Calculated properties

According to PBE+D3(BJ), Hf substituting for Zr in ZrCl3 [P63/mcm] (1 in 6) has a unit-cell edge length a of 6.309 Å, a c-axis length of 5.991 Å, an average of the 6 shortest interatomic distances from the doping site of 2.513 Å and a lattice volume change on a per-atom basis of -0.043 %.
According to PBEsol, cubic Ag3 Br4 Cu1 [P-43m] has a hole effective mass (harmonic mean over directions) of 0.444 m0, a VRH shear modulus G of 5.18 GPa, a VRH-averaged elastic modulus E of 14.90 GPa, a max. Γ phonon freq. (computed cell) of 157.4 cm^-1, an alloy formation enthalpy from the F-43m parent compounds AgBr and CuBr of 2.439 meV atom⁻¹ and a ν<sub>VRH</sub> of 0.439.
In experiments on bulk TlInSe2 (I4/mcm), the band gap is 1.21 eV (single crystal, indirect). At the PBEsol level, the tetragonal TlInSe<sub>2</sub> (101) surface (film 5.2 angstroms in thickness) shows a calculated band gap of 1.39 eV.
According to PBE, a (11-20)-oriented film of C1 S1 Si1 Zn1 (~8 Å thick, indexed on the ordered crystal's axes, outermost S replaced by Te) has an IP of 4.48 eV.
According to PW91, the face-centered cubic Rh (001) surface (film 11.5 angstroms in thickness) has a density of electronic states g(E) within roughly 0.2 eV on either side of the Fermi level of 1.527 states/eV per atom.
According to PBEsol, the Pt<sub>Rh</sub> defect in rhombohedral Mo1 Rh1 [R-3m] (-1% biaxial strain in the (0001) plane (cubic {111}), 1 in 16 substituted) has a unit-cell edge length a of 2.694 Å, a c-axis length of 13.54 Å, an average of the 12 shortest interatomic distances from the doping site of 2.732 Å and a lattice volume change on a per-atom basis of 0.177 %.
According to SevenNet-l3i5 (machine-learned potential), trigonal C1 Ge1 Si1 Sn1 [P3m1] has an enthalpy of formation of 0.40 eV atom⁻¹.
At the PBEsol level, the Pb<sub>In</sub> defect in tetragonal ordered Zn<sub>0.5</sub>Cd<sub>0.5</sub>In<sub>2</sub>S<sub>4</sub> [I-4m2] (1/8 substitution) shows a calculated width of the largest electronic gap close to E<sub>F</sub> of 0.224 eV and a calculated highest occupied to lowest unoccupied eigenvalue gap of 0.000 eV.